Simulation summary

transition-state theory on rev-vdW-DF2//r2SCAN+rVV10 gives the reaction O-Co(iPr-amd)* + HCOOH → O-Co(O2CH)* + HiPr-amd (co-reactant's ligand exchange; following O-H* + Co(iPr-amd)2 → O-Co(iPr-amd)* + HiPr-amd; the grafted Co is bonded to one O and one OH of the surface; iPr-amd = N,N'-diisopropylacetamidinato) on α-cristobalite SiO2(101) with 4.9 single silanols per nm² (1.63 nm² cell) (remark: r2SCAN+rVV10 missed its lab check on barriers; a lower path may exist; the products lie above the transition state; the reference surface isn't in its lowest form; the reference surface relaxed to a lower form) a common logarithm of the rate constant in s⁻¹ for the adsorbed reactant to cross the barrier at 100 °C of 10.4, a common logarithm of the rate constant in s⁻¹ for the adsorbed reactant to cross the barrier at 200 °C of 11.0, a common logarithm of the rate constant in s⁻¹ for the adsorbed reactant to cross the barrier at 300 °C of 11.4 and a common logarithm of the rate constant in s⁻¹ for the adsorbed reactant to cross the barrier at 400 °C of 11.7.
r2SCAN on HSE06 geometries gives a complex of a phosphorus-on-carbon substitution and a scandium-on-silicon substitution in 4H-SiC (P63mc) (4H polytype, charge +1, spin 1/2, on the quasi-cubic site of C and the quasi-cubic site of Si, about Cs symmetry, nucleus: C with 3 Si at 1.83 to 1.85 Å and 1 Sc at 2.07 Å, 3.68 Å from the atom with the most spin, mean of 2 alike) (remark: rough, as it's sensitive to the k-mesh; in a test radical the isotropic part was over 25% off the all-electron value) a ¹³C Fermi contact term a of 2.87 MHz and an anisotropic ¹³C HFC A_aniso (A∥ = A_iso + 2A_aniso) of 2.75 MHz.